According to rMS-RPBEl, NbW [#65] has a density of states within about 0.2 eV of the Fermi energy of 0.631 states/eV per atom and a mean carrier speed at the Fermi energy of 7.439 10⁵ m/s.
At the r²SCAN level, Ti2MnIn(110) [#123] (4.3 Å thick film) shows a density of states within about 0.2 eV of the Fermi energy of 0.759 states/eV per atom.
According to r²SCAN, ScAgSn(10-10) [#186] (7.9 Å thick film) has a density of states within about 0.2 eV of the Fermi energy of 0.519 states/eV per atom.
According to HSE12, FeCo6Pd [#156] (remark: doubtful: the run may have ended in a false, metastable or unconverged electronic or spin state) has a density of states within about 0.2 eV of the Fermi energy of 0.188 states/eV per atom and a spin polarization near the Fermi level of 10.67 %.